{"formula": "tetragonal BaLaGaO₄", "sg": "I4mm", "case": "-3% uniaxial deformation along [001]", "xc": "PBE", "remark": "doubtful", "longest distance from O to its first shell of neighbours [Å]": 2.401}
{"formula": "CuCl2", "sg": "P4/mmm", "xc": "r²SCAN+D4", "remark": "doubtful: it includes the strain energy of another functional's geometry", "energy of formation [eV/atom]": -0.45, "experiment": "CuCl2 (C2/m): formation enthalpy = -220.1 kJ/mol (298 K)"}